We ran PBEsol on CaMgNi3O8 (Cm) and found that its energy of mixing ΔE_mix (reference states: Ca2Ni3O8 and Mg2Ni3O8, both in space group C2/m) is 17.79 meV per atom.